Simulation summary

## rhombohedral Sc₃GaO₆ [R3̄, no. 148]
DD-r2SCANH with spin-orbit coupling results
DD-r2SCANH minimum direct gap minus fundamental gap: 0.11 eV